With r2SCAN, we obtain for Sc5GeSe2S3 [C2/m] a formation enthalpy of -1.92 eV atom⁻¹.

With PBEsol, we obtain for ZnSrSb₂ [Pnma, No. 62] a formation enthalpy of -0.58 eV atom⁻¹.

Calculations on Ba2As3P3 [Cm] with PBEsol yield a formation enthalpy of -0.63 eV atom⁻¹.

Calculations on AuK₂Cs₃As₂ [R3̄m, No. 166] with r2SCAN+SOC (remark: doubtful: it includes the strain energy of another functional's geometry) yield a formation enthalpy of -0.56 eV atom⁻¹.

With r2SCAN+D3(BJ), we obtain for IrAl3 [P42/mnm] a formation enthalpy of -0.58 eV atom⁻¹.

Calculations on Ni₁₂PdCoPt₂ [Fmm2, No. 42] with PET-OMat-S (machine-learned potential) yield a formation enthalpy of -0.01 eV atom⁻¹.

Calculations on Cs5KH4F2 [C2/m] with r2SCAN yield a formation enthalpy of -1.12 eV atom⁻¹.

Calculations on Al5InPAs5 [R3] with PET-OMAD-S+D3(BJ) (machine-learned potential) yield a formation enthalpy of -0.33 eV atom⁻¹.

With r2SCAN+rVV10+SOC, we obtain for Sn₃Pb₃Se₂Te₄ [C2/m, No. 12] (remark: doubtful: it includes the strain energy of another functional's geometry) a formation enthalpy of -0.38 eV atom⁻¹.

Calculations on Zr3Rh2PdAl2In [Amm2] with PBEsol yield a formation enthalpy of -0.80 eV atom⁻¹.

With WC, we obtain for ZnBe₃Te₂S₂ [Cmm2, No. 35] a formation enthalpy of -0.60 eV atom⁻¹.

Calculations on Al₄NiPtRu₂ [P4/mmm, No. 123] with PBEsol yield a formation enthalpy of -0.80 eV atom⁻¹.

With r2SCAN, we obtain for AlZnCa₄ [P4/mmm, No. 123] a formation enthalpy of -0.17 eV atom⁻¹.

Calculations on Al₂Au₃ [Pnma, No. 62] with PET-OMat-S (machine-learned potential) yield a formation enthalpy of -0.37 eV atom⁻¹.

Calculations on Cs2PbCd2Se4 [C2/m] with PET-OMAD-S+D3(BJ) (machine-learned potential) yield a formation enthalpy of -0.82 eV atom⁻¹.

Calculations on GaAuSe₂ [Pna2₁, No. 33] with SevenNet-0+D3(BJ) (machine-learned potential) yield a formation enthalpy of -0.31 eV atom⁻¹.